[r2SCAN+rVV10] LaCl₃(101̄0) slab, top La atom (originally bonded to 8 Cl) carrying 1 tfac (the surface has 1 Cl fewer; tfac = trifluoroacetylacetonate), A = 1.96 nm² per surface cell: QTAIM charge of the La atom = 2.17 e, total Bader charge of the ligands = -0.70 e, Δz of the La atom (positive outward) = 0.02 angstrom, shortest La–surface bond length = 2.90 angstrom, number of bonds still linking the La atom to the surface = 7